DFT results

hydrogen-terminated silicon (100)-(2×1) with singly capped dimer atoms and 5.1 × 10¹⁴ cm⁻² of iodine in place of hydrogen, recoil ejection of I from the surface, outward normal impulse on an outermost iodine atom bound to 1 surface silicon atom, 1.18 nm² simulation cell at 0 K by r²SCAN molecular dynamics (remark: not checked against measurements) → outward kinetic energy left to the I once it has escaped (estimated after a recoil of 4.136 eV) 0.15 eV, outward kinetic energy left to the I once it has escaped (estimated after a recoil of 4.364 eV) 0.41 eV